Simulation summary

r²SCAN+rVV10 run on LiHg2Br5 [P1] finished: m*h (15° off [011]) = 1.6 m_0, m*h (7° off [11̄0]) = 3.9 m_0, m*h (12° off [111̄]) = 6.7 m_0